{"compound": "BaSrBiSbO6", "space_group": "Cm", "method": "r2SCAN+D4", "remark": "doubtful: the cell and its end members may not have kept one structure", "excess enthalpy over a mechanical mixture of C2/m Ba2BiSbO6 and C2/m Sr2BiSbO6 [meV atom⁻¹]": 8.414}